Q: What does LAK on r2SCAN geometries give for the 96 O atoms in In-Ga-Zn oxide (amorphous, 1:3:2 metal atomic ratio) (defect-free, quenched sample 3) (remark: such values missed their lab check; a learned potential made the glass)?
A: The average absolute nuclear quadrupole coupling constant C_Q of ¹⁷O across all sites is 3.66 MHz, the average absolute nuclear quadrupole coupling constant (C_Q) of ¹⁷O for the 58 sites with 3-fold metal coordination is 4.42 MHz and the average absolute nuclear quadrupole coupling constant (C_Q) of ¹⁷O for the 36 sites with 4-fold metal coordination is 2.49 MHz.

Q: What does RPBE ΔSCF on r2SCAN+rVV10 geometries give for a C atom (bonded to 3 H and Al; one of 2 alike) of intact adsorbed AlMe2(OiPr) on Mo(110), with half a layer of O in threefold hollows (2×1) (coverage 0.89 per nm²) (remark: its lab check passed, but had no case like this; at best metastable, as a reacted form is lower; the hole is probably overscreened in this small cell)?
A: The C 1s core-level binding energy relative to EF (calibrated against one experimental peak) is 283.47 eV.

Q: What does B2GP-PLYP-D3(BJ)//ωB97X-D3(BJ) give for the gas-phase dissociative electron attachment e⁻ + IrCp(CO)(NMe3) → IrCp(NMe3)⁻ (rearranged) + CO (remark: not checked against measurements)?
A: The thermochemical threshold Eth(0 K) is 2.84 eV.

Task: estimate the HSE06 on r2SCAN geometries result for the coherent twin boundary on (111) in C in Fd-3m (under 3% compressive strain along the plane's normal, counting the work against that constant stress, repeated every 36 Å) (remark: not checked against measurements).
Answer: calculated energy gap Eg of the pristine crystal (no fault) 5.276 eV